| crystal | symmetry | system | theory | remark | result |
|---|---|---|---|---|---|
| MoSi2 | P6222 | C40 structure, in tension along [0001], other stresses relaxed | r²SCAN | treated as a metal, though r2SCAN gives it a small gap | true axial stress σt under 1% tensile strain 3.71 GPa; true axial stress σt under 2.5% tensile strain 8.70 GPa; true axial stress σt under 5% tensile strain 15.7 GPa; true axial stress σt under 7.5% tensile strain 21.2 GPa; true axial stress σt under 10% tensile strain 25.4 GPa; true axial stress σt under 12.5% tensile strain 28.5 GPa |
| Co | P63/mmc, hexagonal | under uniaxial tension along [2-1-13], all other stress components relaxed | r²SCAN | - | true axial stress σt under 7.8% tensile strain 11.1 GPa |
| Mo | Im-3m, cubic | ordered alloy with iron at a site fraction x = 1/16 on the molybdenum sublattice, uncharged Mo15Fe ordered cell, symmetry Pm-3m, pulled along [100] under uniaxial stress | PBEsol | - | true axial stress σt under 12% tensile strain 26.6 GPa; true axial stress σt under 12.5% tensile strain 26.5 GPa; true axial stress σt under 13.1% tensile strain 25.9 GPa; true axial stress σt under 13.8% tensile strain 25.2 GPa; true axial stress σt under 15% tensile strain 23.5 GPa |
| TaAl3 | I4/mmm, tetragonal | D0₂₂, ideal tension in [101], relaxed transverse and shear stresses | r²SCAN | - | true axial stress σt under 15% tensile strain 21.2 GPa; true axial stress σt under 17.5% tensile strain 21.2 GPa; true axial stress σt under 20% tensile strain 19.6 GPa |